* orthorhombic PdIr2Cr3Zr6 (Cmmm, orthorhombic): HSE06 hybrid DFT magnetization M 0.33 Bohr magnetons per atom
* B2 RhMn: DFT (PBEsol) magnetization M 2.02 Bohr magnetons per atom
* tetragonal PdNiPt8 (P4/m, tetragonal), +1.6% biaxial strain in the (001) plane, other dimensions held: r2SCAN meta-GGA (remark: doubtful: the run may have ended in a false, metastable or unconverged electronic or spin state) magnetization M 0.32 Bohr magnetons per atom
* trigonal Pt3NiCo5 (P31m, trigonal): r²SCAN+rVV10 magnetization M 1.22 Bohr magnetons per atom
* orthorhombic InNiFeNb (Imm2, orthorhombic): DFT-LDA magnetization M 0.37 Bohr magnetons per atom
* cubic NbCrBa2O6 (Fm-3m, cubic): rev-vdW-DF2 (remark: not the ground state) magnetization M 0.30 Bohr magnetons per atom
* orthorhombic Mn6Ta3Zr2Hf (Cmmm, orthorhombic): DFT (PBEsol) (remark: doubtful: it relaxed to a cell whose proportions differ from the given one's by over 8%) magnetization M 0.09 Bohr magnetons per atom
* cubic RuNi (Pm-3m, cubic), on the lattice of NiMn: WC magnetization M 0.00 Bohr magnetons per atom
* tetragonal CoRhBaP2 (I-4m2, tetragonal), on the lattice of BaRhCoAs2: TASK magnetization M 0.23 Bohr magnetons per atom
* tetragonal Pd2Pt2Co (I4mm, tetragonal): DFT (PBEsol) magnetization M 0.60 Bohr magnetons per atom
* AuNi5 (Cmmm): HSE06 hybrid DFT (remark: doubtful: the cell isn't fully relaxed) magnetization M 0.77 Bohr magnetons per atom
* TiNb2Mn3 (P4/mmm): r2SCAN meta-GGA magnetization M 0.08 Bohr magnetons per atom